DFT results

P-3m1 Ag2F(10-10) on Pmc21 AlGaN2(100) [wurtzite (11-20)]; r2SCAN+rVV10; shortest distance across the interface: 1.72 Å; interfacial dipole shift: -0.14 eV
interface of AlAs₁₋ₓSbₓ (x = 0.6875) with In₀.₀₆₂₅Al₀.₆₈₇₅Ga₀.₂₅Sb (substrate: GaSb(001)); HSE06 with spin–orbit coupling; conduction band lineup (second layer measured from the first layer): 0.208 eV; valence band lineup (first layer measured from the second layer): -0.275 eV; calculated band gap of the first layer: 1.368 eV; calculated band gap of the second layer: 1.301 eV
P6₃/mmc CuAlO₂(10-10) with an Amm2 BaTiO₃(100) overlayer; r2SCAN+rVV10; ideal work of separation: 1.00 J m⁻²; shortest distance across the interface: 1.93 Å
Fd-3m MgSc₂S₄(110) with a F-43m AlP(110) overlayer; r2SCAN+rVV10; ideal work of separation: 0.81 J m⁻²; shortest distance across the interface: 2.30 Å; interfacial dipole shift: 0.63 eV